Calculated properties

Compound & Symmetry & Method & Compression modulus [GPa] \\
\hline
PbTa2 & I4/mmm & PET-OMat-S (machine-learned potential) & 138 \\
BiInKH & P3m1 & LDA & 23 \\
CuAu3 & I4/mmm & EAM (force field) & 158 \\
Cu3Ni4Co & Cmm2 & EAM (force field) & 157 \\
CuY3Mg3Si2 & P-62m & r²SCAN & 74 \\
Ru4Cs2As3P & Amm2 & SevenNet-l3i5 (machine-learned potential) & 45 \\
Hg2SSe & P3m1 & PET-MAD-S 1.6 (machine-learned potential) & 50 \\
Co3ReHf2 & P63/mmc & PET-OMat-S (machine-learned potential) & 201 \\
Pt6Ta7 & R-3m & MACE-MPA-0 (machine-learned potential) & 233 \\
Mo3Mg2O8 & C2/m & r²SCAN & 170 \\
Rb2NiCl5 & I4mm & HSE & 11 \\
RuCo3Al4 & P4/mmm & GGA-PBEsol & 199 \\
Ni2CoTi & P4/mmm & GGA-PBEsol & 218 \\
Au7Ge & Fm-3m & r²SCAN & 140 \\
Li2MgCdP2 & P-4m2 & r²SCAN & 58 \\
CoRhSr2N & P4/mmm & r²SCAN & 68 \\